DFT results

Calculations on Sc2TeSe (Fd-3m) with DFT-r2SCAN yield a magnetic moment per atom of 0.0 μB/atom.

With r2SCAN+rVV10, we obtain for indium arsenate (C2/m) a magnetic moment per atom of 0.0 μB/atom.

With DFT-r2SCAN, we obtain for Hf6CN5 (C2/m) a magnetic moment per atom of 0.0 μB/atom.

Calculations on CuPdVO6 (P2_12_12) with DFT-r2SCAN yield a magnetic moment per atom of 0.0 μB/atom.